Simulation summary

Within r²SCAN, a C vacancy near the interface of SiO2 on 4H-SiC(11-20) (0.8 Å into the 4H-SiC from interface 2, at a site bonded to 1 O + 3 Si) (remark: one site in one model; shallow levels aren't counted; the defect moves or rebonds away from this site; includes a wider rearrangement of the stack; a charge may be bound only by the small cell) is found to have a favored charge state with the Fermi energy at the 4H-SiC VBM of 2 e and a stable charge state for E_F at the 4H-SiC conduction band minimum of -3 e.